Simulation summary

| formula | system | functional | remark | result |
|---|---|---|---|---|
| amorphous SiO2 with 4.1 OH per nm² | band of the O-H stretch of hydrogen-bonded OH bonded to Si (the 3rd highest in wavenumber of 3 such; one mode per cell) at the reacting site after the step O-H* + Hf(NEtMe)4 → O-Hf(NEtMe)3* + HNEtMe, 1.5 nm² cell | r2SCAN+rVV10 | one small patch, and a learned potential made the glass; the product may have lower forms | mean length of the bonds involved in the stretch 1.032 Å; longitudinal interatomic force constant (Cartesian IFC) of the bond 22.6 eV/Å²; HB length (H...N) 1.63 Å |
| CH3-functionalized Si(111) surface with one group bonded to each top-layer Si | band of the Si-C stretch of CH3 bonded to Si (mixed with the motion of the slab's own bonds; 9 modes per cell), 1.2 nm² cell | r2SCAN+rVV10 | - | mean length of the bonds involved in the stretch 1.906 Å; longitudinal interatomic force constant (Cartesian IFC) of the bond 12.1 eV/Å²; proportion of the band due to the named motion 76 % |